Calculations on Nb6IrSn (Pm-3) with r²SCAN (remark: doubtful) yield an electrical resistivity at 300 K of 132.0 μΩ cm.

Calculations on D019 WIr3 with GGA-PBEsol (remark: doubtful) yield a density of electronic states g(E) within roughly 0.2 eV on either side of the Fermi level of 0.592 states/eV per atom.

Calculations on ilmenite-type ZnTiO3 ([0001] axis strained uniaxially by +2.25%) with r2SCAN+D3(BJ)-ATM (remark: without LO-TO splitting) yield a top zone-centre optical mode of 706 cm^-1.

With PET-OMat-S (machine-learned potential), we obtain for Cd4SSe3 (Pm) ((001)-plane biaxial strain: +1.6%, cell clamped out of plane) a lowest zone-center optical phonon frequency (negative if imaginary) of 38.46 cm^-1.